Computed values

gaseous InBr3(SMe2), name: tribromo(dimethyl sulfide)indium by binary-encounter-Bethe (BEB) theory on Hartree-Fock orbitals with an ωB97M-V threshold (remark: not checked against measurements) => rate coefficient for ionization by electron impact (Maxwell–Boltzmann distribution, k_BT_e = 2 eV) 7.5e-16 m³/s, rate coefficient for ionization by electron impact (Maxwell–Boltzmann distribution, k_BT_e = 3 eV) 6.1e-15 m³/s, rate coefficient for ionization by electron impact (Maxwell–Boltzmann distribution, k_BT_e = 5 eV) 3.8e-14 m³/s, rate coefficient for ionization by electron impact (Maxwell–Boltzmann distribution, k_BT_e = 10 eV) 1.9e-13 m³/s
gaseous Ta(NtBu)(NEt2)2, name: (tert-butylimido)bis(diethylamido)tantalum by binary-encounter-Bethe (BEB) theory on Hartree-Fock orbitals with an ωB97M-V threshold (remark: not checked against measurements; Hartree-Fock's electronic state may differ from DFT's) => rate coefficient for ionization by electron impact (Maxwell–Boltzmann distribution, k_BT_e = 2 eV) 1.7e-15 m³/s, rate coefficient for ionization by electron impact (Maxwell–Boltzmann distribution, k_BT_e = 3 eV) 1e-14 m³/s, rate coefficient for ionization by electron impact (Maxwell–Boltzmann distribution, k_BT_e = 5 eV) 5.8e-14 m³/s, rate coefficient for ionization by electron impact (Maxwell–Boltzmann distribution, k_BT_e = 10 eV) 2.9e-13 m³/s